{"compound": "OH-terminated amorphous HfO₂ (6.7 OH nm⁻²)", "system": "tetrakis(ethylmethylamido)hafnium adsorbed, 1.19 nm² cell, gas at 10 Pa", "method": "transition-state theory on ωB97M-V//r2SCAN+rVV10", "remark": "not checked against measurements; crowded by its periodic images; includes a rearrangement of the surface; one patch of a glass that a learned potential made", "log10 of the equilibrium fractional coverage by the intact molecule at 250 °C, ignoring reactions": 0.0}
{"compound": "OH-terminated amorphous SiO₂ (4.1 OH nm⁻²)", "system": "reaction O-H* + NiCp2 → O-Ni(C5H5)* + CpH (NiCp2 = bis(cyclopentadienyl)nickel), 1.45 nm² cell, gas at 10 Pa", "method": "transition-state theory on r2SCAN+rVV10", "remark": "this method missed its lab check on sticking probabilities; one patch of a glass that a learned potential made; the adsorbed and transition states count from slightly different forms of the surface; the reference surface relaxed to a lower form; the slab has a lower form", "k_B T² d ln k/dT for the reaction from the adsorbed state at 250 °C [eV]": 0.93, "log10 of the forward prefactor in s⁻¹ at 250 °C, with the adsorbed state as the initial state": 12.4, "log10 of the rate constant from the adsorbed state in s⁻¹ at 250 °C": 3.5}
{"compound": "bare TiN(100)", "system": "tricarbonyl(trimethylenemethane)ruthenium adsorbed on a full inhibitor layer of 1,2-ethanedithiol (bound by ethanedithiol → C2H5S2* + ½ H2; 3.4 per nm²), 1.78 nm² cell, gas at 10 Pa", "method": "transition-state theory on r2SCAN+rVV10", "remark": "not checked against measurements; its electronic state is in doubt; the reference layer relaxed to a lower form; with estimated vibrations", "log10 of the equilibrium fractional coverage by the intact molecule at 250 °C, ignoring reactions": -9.5}
{"compound": "bare W(110)", "system": "HfCl4 adsorbed on a full inhibitor layer of (tert-butyl)(dimethylamino)dimethylsilane (bound by SiMe2(tBu)(NMe2) → SiC8H20N* + ½ H2; 2.0 per nm²), less one molecule per cell,, 1.48 nm² cell", "method": "r2SCAN+rVV10", "nearest-neighbour distance from the molecule's Cl to surface W [Å]": 2.65, "nearest-neighbour distance from the molecule's Hf to surface W [Å]": 2.54, "height of the precursor's Hf relative to the undisturbed layer's topmost non-H atom [Å]": -3.6, "q_Bader of the adsorbed molecule [e]": -0.98}